* (101)-oriented NiNb4P surface [P4/mcc, tetragonal], slab thickness = 5.8 Å: PBEsol theoretical bandgap energy 0.00 eV
* Rh5Sc6Ge [Immm, orthorhombic], neutral V_Rh defect (site 3 of 3), 24-atom cell, chemical potentials of the pure elements: SevenNet-0 (machine-learned potential) formation enthalpy 2.10 eV
* (010)-oriented Bi2NbCaO8 surface [Cmmm, orthorhombic], slab thickness = 10.7 Å: HSE12 work function Φ 6.10 eV
* Al2Sr4Ge2AsP [Pm, monoclinic]: r2SCAN+D3(BJ) (remark: doubtful: it includes the strain energy of another functional's geometry) ΔH_mix relative to Sr2AlGeP (P21/m) and Sr2AlGeAs (P21/m) 0.492 meV/atom
* (100)-oriented LiNa2PSe4 surface [I-4, tetragonal], slab thickness = 10.7 Å: PBEsol ionisation energy 5.42 eV
* φ-In2Ag, Hf_In defect, 1 in every 16 substituted: LDA electronic DOS in a window of about ±0.4 eV centered on the Fermi energy 0.434 states/eV per atom
* AgCuCo8W2Nb4 [Fmmm, orthorhombic]: r2SCAN calculated density 10.97 g/cm³, ⟨dNN⟩ 2.552 angstrom, a-axis lattice constant 7.414 angstrom, b 7.503 angstrom, length of lattice vector c 15.04 angstrom, mean bond length at the Ag site for 12-fold coordination 2.727 angstrom
* Zn2HgS3, (11-20) surface slab, ~8 Å thick, indexed on the ordered crystal's axes, outermost S replaced by Te: HSEsol theoretical bandgap energy 2.61 eV
* In2AuBaSi [I4mm, tetragonal], neutral Si_Au defect, 25 atoms per supercell: r2SCAN greatest distance moved by any host atom 0.082 angstrom
* Bi2Sb2S3 [R-3m, rhombohedral], neutral Bi_Sb defect, 28 atoms per supercell: r2SCAN+D3(BJ) average outward breathing displacement of the defect's nearest neighbours 0.014 angstrom, greatest distance moved by any host atom 0.024 angstrom
* Ga4ZnCu3Ca2 [P-4m2, tetragonal], neutral V_Ga defect (site 1 of 3), 30-atom cell, chemical potentials of the pure elements: BEEF-vdW (remark: doubtful: it includes the strain energy of another functional's geometry) formation enthalpy 1.03 eV
* Pd6BaSb4 [P-6m2, hexagonal], Bi_Sb defect (9-fold site), 1 in every 12 substituted: r2SCAN+rVV10 electronic DOS in a window of about ±0.4 eV centered on the Fermi energy 0.457 states/eV per atom
* Mg2In3GaO8 [R-3m], neutral Ga vacancy, 56-atom cell: DSH total magnetic moment per cell 3 μ_B, largest on-site spin moment 0.403 μ_B
* Ga3In2As2Sb3 [Imm2, orthorhombic]: r2SCAN+D4+SOC (remark: doubtful: it includes the strain energy of another functional's geometry) formation energy from the elements -0.25 eV/atom
* AuCsSe2S [C2/c, monoclinic], neutral V_Se defect, 30 atoms per supercell: HSE06 theoretical largest eigenvalue gap in the neighborhood of the Fermi level 2.102 eV, theoretical energy gap between occupied and unoccupied states 2.102 eV
* AlLaGe [P-6m2, hexagonal], neutral V_Al defect, 24 atoms per supercell: PBEsol electronic DOS in a window of about ±0.4 eV centered on the Fermi energy 0.413 states/eV per atom
* NpS [Fm-3m], (001) surface, 8.1 Å film: PBEsol+SOC work function Φ 2.81 eV
* Ti4NbCN4 [R3m], neutral N vacancy (site 2 of 4), 40-atom cell, from the pure elements: HSE06 (remark: doubtful: it includes the strain energy of another functional's geometry) formation enthalpy 2.49 eV
* Ca2B2SiO7 [P-421m], (100) surface, 10.6 Å film: HSE06 theoretical Eg (direct) 6.124 eV
* Hf4PtGa3 [Pmm2], neutral Ga-on-Pt antisite, 32-atom cell, from the pure elements: LDA (remark: doubtful: it includes the strain energy of another functional's geometry) formation enthalpy 1.05 eV
* ZnAlAsSe [R3m], Br substituting for Se, 1 in 7: r2SCAN a-axis lattice constant 4.014 angstrom, length of lattice vector c 19.77 angstrom, mean dopant–neighbour distance over the 4 closest atoms 2.740 angstrom, volume change per atom 0.989 %
* SnRh2Ti [I4/mmm, tetragonal], W_Ti defect, 1 in every 8 substituted: optPBE-vdW (remark: doubtful: it includes the strain energy of another functional's geometry) substitution energy E_sub 2.63 eV
* Ta2O5 [Pmmn, orthorhombic]: HSE06 theoretical largest eigenvalue gap in the neighborhood of the Fermi level 3.706 eV, theoretical energy gap between occupied and unoccupied states 3.706 eV; vs experiment: Ta2O5 (phase not stated): band gap = 4.2 eV (300 K)
* (110)-oriented Ga2Ag3Au8 surface [Cmmm, orthorhombic], slab thickness = 13.9 Å: PBEsol work function Φ 4.74 eV